formula  symmetry  functional  result
Br1 Hf1 N1  Pmmn, #59  r²SCAN+rVV10  Vzz(Hf) 25.0 ×10²¹ V/m²; EFG asymmetry parameter η at the Hf site 0.53; Hf quadrupolar coupling constant CQ (absolute value) 2038 MHz; highest nuclear quadrupole resonance frequency of hafnium 424 MHz; Vzz(N) 0.68 ×10²¹ V/m²; EFG asymmetry parameter η at the N site 0.93
Au1 Cu1 In1 Pt1  I4̄m2, #119  r2SCAN  Vzz(Cu) -3.17 ×10²¹ V/m²; EFG asymmetry parameter η at the Cu site 0.00; Cu quadrupolar coupling constant CQ (absolute value) 16.9 MHz; highest nuclear quadrupole resonance frequency of copper 8.44 MHz; Vzz(In) -4.33 ×10²¹ V/m²; EFG asymmetry parameter η at the In site 0.00
Fe1 Rh1 Sc1 Si2  I4̄m2, #119  r2SCAN  Vzz(Rh) 4.00 ×10²¹ V/m²; EFG asymmetry parameter η at the Rh site 0.15; Vzz(Si) 0.81 ×10²¹ V/m²; EFG asymmetry parameter η at the Si site 0.79
Li1 Pa1 S5 Sn2  Cmc2₁, #36  r²SCAN+rVV10  Vzz(Li) -0.125 ×10²¹ V/m²; EFG asymmetry parameter η at the Li site 0.70; Li quadrupolar coupling constant CQ (absolute value) 0.121 MHz; highest nuclear quadrupole resonance frequency of lithium 0.065 MHz
LaNiPdAl  R3m  r2SCAN  Vzz(La) -12.0 ×10²¹ V/m²; EFG asymmetry parameter η at the La site 0.00; La quadrupolar coupling constant CQ (absolute value) 59.7 MHz; highest nuclear quadrupole resonance frequency of lanthanum 12.8 MHz; Vzz(Ni) 3.86 ×10²¹ V/m²; EFG asymmetry parameter η at the Ni site 0.00
Li5VO(PO4)2  Ibam  r²SCAN+U  Vzz(V) -7.01 ×10²¹ V/m²; EFG asymmetry parameter η at the V site 0.68; V quadrupolar coupling constant CQ (absolute value) 8.82 MHz; highest nuclear quadrupole resonance frequency of vanadium 1.80 MHz; Vzz(P) 1.05 ×10²¹ V/m²; EFG asymmetry parameter η at the P site 0.89
Ga1 Ru2 Sc2  Immm, #71  r2SCAN  Vzz(Sc) -3.59 ×10²¹ V/m²; EFG asymmetry parameter η at the Sc site 0.18; Sc quadrupolar coupling constant CQ (absolute value) 19.1 MHz; highest nuclear quadrupole resonance frequency of scandium 4.07 MHz; Vzz(Ru) -9.12 ×10²¹ V/m²; EFG asymmetry parameter η at the Ru site 0.31
Co1 Ga1 Ti1  P6̄2m, #189  r2SCAN  Vzz(Ti) 0.79 ×10²¹ V/m²; EFG asymmetry parameter η at the Ti site 0.62; Ti quadrupolar coupling constant CQ (absolute value) 4.73 MHz; highest nuclear quadrupole resonance frequency of titanium 0.973 MHz; Vzz(Ga) 6.22 ×10²¹ V/m²; EFG asymmetry parameter η at the Ga site 0.23
Sc1 Te2 Y1  P3̄m1, #164  r²SCAN+rVV10  Vzz(Y) -5.42 ×10²¹ V/m²; EFG asymmetry parameter η at the Y site 0.00; Vzz(Sc) -2.88 ×10²¹ V/m²; EFG asymmetry parameter η at the Sc site 0.00; Sc quadrupolar coupling constant CQ (absolute value) 15.3 MHz; highest nuclear quadrupole resonance frequency of scandium 3.29 MHz
In1 Mg1 Pd6  I4mm, #107  r2SCAN  Vzz(Mg) 0.03 ×10²¹ V/m²; Vzz(In) -0.82 ×10²¹ V/m²; EFG asymmetry parameter η at the In site 0.00; In quadrupolar coupling constant CQ (absolute value) 15.3 MHz; highest nuclear quadrupole resonance frequency of indium 2.55 MHz
Cr1 Ni5 Sb1  P4/mmm, #123  r2SCAN  Vzz(Cr) 1.04 ×10²¹ V/m²; EFG asymmetry parameter η at the Cr site 0.00; Cr quadrupolar coupling constant CQ (absolute value) 3.76 MHz; highest nuclear quadrupole resonance frequency of chromium 1.88 MHz; Vzz(Sb) -9.33 ×10²¹ V/m²; EFG asymmetry parameter η at the Sb site 0.00
Pt5Ge  C2/m  r2SCAN  Vzz(Ge) 9.99 ×10²¹ V/m²; EFG asymmetry parameter η at the Ge site 0.36; Ge quadrupolar coupling constant CQ (absolute value) 47.3 MHz; highest nuclear quadrupole resonance frequency of germanium 7.81 MHz
ordered In₀.₂₅Ga₀.₇₅Sb  P4̄3m, #215  r²SCAN+rVV10  Vzz(In) 0.00 ×10²¹ V/m²; Vzz(Ga) -0.67 ×10²¹ V/m²; EFG asymmetry parameter η at the Ga site 0.00; Ga quadrupolar coupling constant CQ (absolute value) 2.78 MHz; highest nuclear quadrupole resonance frequency of gallium 1.39 MHz; Vzz(Sb) -4.22 ×10²¹ V/m²
Hf1 La3  I4/mmm, #139  r2SCAN  Vzz(Hf) -10.5 ×10²¹ V/m²; EFG asymmetry parameter η at the Hf site 0.00; Hf quadrupolar coupling constant CQ (absolute value) 858 MHz; highest nuclear quadrupole resonance frequency of hafnium 184 MHz
Bi1 Cu1 Pd2  P4/mmm, #123  r2SCAN  Vzz(Pd) 0.34 ×10²¹ V/m²; EFG asymmetry parameter η at the Pd site 0.00; Pd quadrupolar coupling constant CQ (absolute value) 5.45 MHz; highest nuclear quadrupole resonance frequency of palladium 1.64 MHz; Vzz(Cu) 1.64 ×10²¹ V/m²; EFG asymmetry parameter η at the Cu site 0.00
SrNiCuSi2  I-4m2  r2SCAN  Vzz(Si) 2.99 ×10²¹ V/m²; EFG asymmetry parameter η at the Si site 0.31